- tetragonal Ta3Si (110) [I-4], thickness t = 14.4 Å: GGA-PBEsol workfunction 3.9 eV
- triclinic Bi4Sb2Se9 [P-1]: r2SCAN+D3(BJ) hole effective mass mh* harmonically averaged over directions 0.266 m_e, enthalpy of mixing ΔH_mix from the R-3m end members Bi2Se3 and Sb2Se3 -2.455 meV per atom
- monoclinic MoO2Cl2 [Cc], neutral native molybdenum interstitial, simulation box of 30 atoms: rVV10 calculated largest energy gap near the Fermi level 1.027 eV, calculated HOMO-LUMO gap 0.073 eV
- orthorhombic Zr5In [Cmmm]: N12 D(E) averaged from about 0.2 eV below to about 0.2 eV above EF 1.199 states/eV per atom
- stannite Cu2ZnGeS4 [I-42m], V substituting for Zn, 1 in 4: GGA-PBEsol (remark: doubtful) substitutional energy 0.7 eV
- Rb3Ag3As2 [R-3m]: DFT-LDA formation enthalpy -0.3 eV atom⁻¹
- tetragonal Sc3NbPd12 [P4/mmm], neutral scandium on the palladium site (site 1 of 5), simulation box of 32 atoms: GGA-PBEsol D(E) averaged from about 0.4 eV below to about 0.4 eV above EF 0.362 states/eV per atom
- orthorhombic Zr4Ti4Zn4Ga3Si [I222]: PET-MAD-S 1.6 (machine-learned potential) incompressibility 109 GPa
- hexagonal HfCo2Ga [P63/mmc], neutral cobalt vacancy defect, simulation box of 32 atoms: r²SCAN (remark: doubtful: the cells may be in different spin or electronic states, so their differences needn't come from the stated change) D(E) averaged from about 0.4 eV below to about 0.4 eV above EF 0.733 states/eV per atom, net spin magnetization integrated over the cell 11.37 Bohr magnetons
- orthorhombic Ti4CoIr3 [Cmmm]: r²SCAN volumetric mass density 11.77 g/cc, mean nearest-neighbor separation 2.639 Å, average distance between Ir and its 12 nearest neighbours 2.789 Å, average distance between Co and its 12 nearest neighbours 2.767 Å
- orthorhombic Ta2Si (100) [Pnma], thickness t = 13.4 Å: MS-PBEl calculated energy band gap 0.0 eV; vs expt.: bulk Ta2Si (I4/mcm): band gap 0 eV (metallic, no gap)
- monoclinic La2MnNiO6 (010), thickness t = 10.8 Å: GGA-PBEsol electron affinity (EA) 4.6 eV
- Hf5Zr7Fe2Ni2 [C2]: SOGGA (remark: doubtful: it includes the strain energy of another functional's geometry) formation enthalpy -0.1 eV atom⁻¹
- monoclinic Sc2GeO5 [C2/c]: MACE-MPA-0 (machine-learned potential) formation enthalpy -3.0 eV atom⁻¹
- monoclinic KNbO3 [Pm], arsenic-for-niobium substitution, 1 in every 6 substituted: sX-LDA calculated largest energy gap near the Fermi level 3.164 eV, calculated HOMO-LUMO gap 3.164 eV
- tetragonal WMo2Cr [P4/mmm]: r2SCAN+rVV10 mean atomic volume 15 Å³/atom